HSE06 run on alpha-quartz SiO2 [P3221], Al on Si's site next to B on Si's site, charge -1, spin 1/2, about C1 symmetry, nucleus: O with 1 B at 1.53 Å and 1 Al at 1.84 Å, with the most spin (remark: HSE06, which gave the structure, may spread the hole too far) finished: isotropic ¹⁷O hyperfine coupling a = -52.8 MHz, axial ¹⁷O hyperfine coupling b (A∥ = a + 2b) = -129 MHz, quadrupole coupling eQVzz/h of ¹⁷O = -13.7 MHz, field-gradient asymmetry η = 0.65, net spin on the atom (in its Voronoi cell) = 0.851 electrons, net s spin on the atom (in its PAW sphere) = 0.013 electrons
DD-PBE0 on HSE06 geometries run on m-HfO₂, hydrogen interstitial defect paired with an oxygen interstitial, charge 0, spin 1/2, about C1 symmetry, nucleus: O with 1 O at 2.02 Å, 3 Hf at 2.18 to 2.19 Å and 1 H at 2.28 Å, with the most spin (remark: this charge is never the stable one) finished: isotropic ¹⁷O hyperfine coupling a = -44.4 MHz, axial ¹⁷O hyperfine coupling b (A∥ = a + 2b) = -110 MHz, quadrupole coupling eQVzz/h of ¹⁷O = -9.98 MHz, net spin on the atom (in its Voronoi cell) = 0.669 electrons